Simulation summary

r²SCAN+rVV10 gives cadmium(II) selenide [P6$_{3}$mc, #186] (at a temperature of 300 K) a 50% thermal conductivity accumulation frequency at 100 nm grain size of 38 cm-1 and a 90% thermal conductivity accumulation frequency at 100 nm grain size of 105 cm-1.